CdZnTe2 (P-4m2), neutral Cd vacancy, 32-atom cell by revPBE (remark: doubtful: the moment doesn't fit the electron count, so bands are partly filled on this k-mesh) => net spin moment of the cell 0.854 μB, largest spin moment on one atom 0.119 μB
ordered Mg0.5Zn0.5O (No. 166), neutral missing Zn atom (VZn), biaxial ε∥ = -1.5% in (0001) ({111} in cubic indices), 28 atoms/cell by DFT-PBEsol (remark: doubtful: the moment doesn't fit the electron count, so bands are partly filled on this k-mesh) => net spin moment of the cell 1.741 μB, largest spin moment on one atom 0.123 μB
CdSiN2 (No. 160), Ag-on-Cd substitution (AgCd), 1 out of 7 by DFT (LDA) => net spin moment of the cell 1.071 μB, largest spin moment on one atom 0.083 μB
Sc2Te3, As substituting for Te (6-fold site) in a sheet, 8.33% As by DFT-PBEsol (remark: doubtful: the moment doesn't fit the electron count, so bands are partly filled on this k-mesh) => net spin moment of the cell 0.541 μB, largest spin moment on one atom 0.042 μB
zircon-type YAsO4, neutral Y self-interstitial (Y_i), 36-atom host supercell by DFT (LDA) (remark: doubtful) => net spin moment of the cell 0.000 μB, largest spin moment on one atom 0.000 μB
rutile MgF2 (No. 136), neutral missing Mg atom (VMg), 24-atom host supercell by DFT-PBE => net spin moment of the cell 2 μB, largest spin moment on one atom 0.373 μB
ScZnInO4 (R3m), N substituting for O (next to 1 Sc and 3 Zn), 1 in 16 by DFT (LDA) => net spin moment of the cell 1 μB, largest spin moment on one atom 0.592 μB
GaP, neutral missing P atom (VP), 32-atom host supercell by DFT-PBE (remark: doubtful) => net spin moment of the cell 0.001 μB, largest spin moment on one atom 0.000 μB
HfSSe (No. 156), Ta-on-Hf substitution (TaHf), 1 out of 9 by TASK (remark: doubtful) => net spin moment of the cell 1 μB, largest spin moment on one atom 0.482 μB
Mn2SeTe (Cm), neutral Te vacancy, 32-atom cell by DFT-PBE => net spin moment of the cell 0.000 μB, largest spin moment on one atom 4.130 μB
ordered In0.75Ga0.25P (No. 215), neutral Ga on the P site (GaP), 32-atom host supercell by DFT-PBE (remark: doubtful: the moment doesn't fit the electron count, so bands are partly filled on this k-mesh) => net spin moment of the cell 0.887 μB, largest spin moment on one atom 0.128 μB
In3AlP3As (No. 160), neutral missing P atom (VP), 32-atom host supercell by WC (remark: doubtful: the moment doesn't fit the electron count, so bands are partly filled on this k-mesh) => net spin moment of the cell 0.731 μB, largest spin moment on one atom 0.200 μB
ordered KCl0.6Br0.4 (No. 166), Sr-on-K substitution (SrK) (site 3 of 3), 20% Sr doping by PBE+D2 (remark: doubtful: the moment doesn't fit the electron count, so bands are partly filled on this k-mesh) => net spin moment of the cell 0.611 μB, largest spin moment on one atom 0.067 μB
Mg2CdZnS4 (No. 160), P-on-S substitution (PS) (next to 1 Mg and 3 Zn), 1 out of 16 by WC (remark: doubtful) => net spin moment of the cell 1 μB, largest spin moment on one atom 0.565 μB
ordered WSe1.5Te0.5 (No. 156), neutral Se on the W site (SeW) (next to 6 Se), 24-atom host supercell by PBE+D3(BJ) => net spin moment of the cell 0.100 μB, largest spin moment on one atom 0.042 μB
GeSi2N4 (Pm), neutral Ge vacancy (site 2 of 2), 28-atom cell by DFT (LDA) (remark: doubtful: the moment doesn't fit the electron count, so bands are partly filled on this k-mesh) => net spin moment of the cell 3.595 μB, largest spin moment on one atom 0.651 μB
YAlO3 (No. 74), neutral missing Y atom (VY), 40-atom host supercell by DFT-PBEsol => net spin moment of the cell 3 μB, largest spin moment on one atom 0.440 μB
Tl2MnGeTe4 (I-42m), Al substituting for Ge, 1 in 4 by DFT-PBEsol (remark: doubtful) => net spin moment of the cell 0.038 μB, largest spin moment on one atom 3.917 μB
Pb2MgSeTe2 (No. 156), In-on-Pb substitution (InPb) (next to 6 Te), 1 out of 8 by DFT-HSE06 (remark: doubtful) => net spin moment of the cell 0.500 μB, largest spin moment on one atom 0.124 μB
MgCoGeO4 (No. 74), In-on-Mg substitution (InMg), 1 out of 4 by DFT-HSE06 (remark: doubtful) => net spin moment of the cell 0.000 μB, largest spin moment on one atom 2.492 μB
Hf2ZrS3Se3 (No. 156), Cl-on-S substitution (ClS) (site 3 of 3), 1 out of 12 by PBE+D3(BJ) (remark: doubtful) => net spin moment of the cell 0.273 μB, largest spin moment on one atom 0.042 μB
ScInGa2O6 (No. 164), neutral Sc self-interstitial (Sc_i), 30-atom host supercell by DFT-PBEsol (remark: doubtful) => net spin moment of the cell 0.125 μB, largest spin moment on one atom 0.017 μB
MgCd5Te6 (P3m1), Cu substituting for Cd (site 4 of 5), 1 in 15 by DFT-r2SCAN (remark: doubtful) => net spin moment of the cell 0.355 μB, largest spin moment on one atom 0.090 μB
CdSnO3 (No. 155), In-on-Sn substitution (InSn), 1 out of 6 by B3LYP (remark: doubtful) => net spin moment of the cell 0.000 μB, largest spin moment on one atom 0.125 μB